First-principles data

Q: What does rev-vdW-DF2 give for SnMoS4 [Pmma] (+1.6% biaxial strain in the (010) plane)?
A: The density of states within about 0.4 eV of the Fermi energy is 0.369 states/eV per atom, the ΔE vs. the undeformed cell is 3.642 meV/atom and the mean in-plane stress σ∥ (positive = tensile) is 1.880 GPa.

Q: What does DFT (PBEsol) give for GdSn3 [P4/mmm] (-1% uniaxial strain along [110])?
A: The density of states within about 0.4 eV of the Fermi energy is 0.858 states/eV per atom, the max. atomic spin moment ms is 6.952 μ_B, the ΔE vs. the undeformed cell is 0.476 meV/atom and the tension-positive uniaxial stress is -0.683 GPa.

Task: estimate the optB88-vdW result for Zr₂Ti₄TaMoGe₄ [I4mm, tetragonal].
Answer: density of states within about 0.4 eV of the Fermi energy 0.717 states/eV per atom

Task: estimate the DFT (PBEsol) result for Zr2TiV6Mn3 [Immm] (-0.5% uniaxial strain along [001]).
Answer: density of states within about 0.4 eV of the Fermi energy 1.046 states/eV per atom, ΔE vs. the undeformed cell 0.219 meV/atom and tension-positive uniaxial stress -1.158 GPa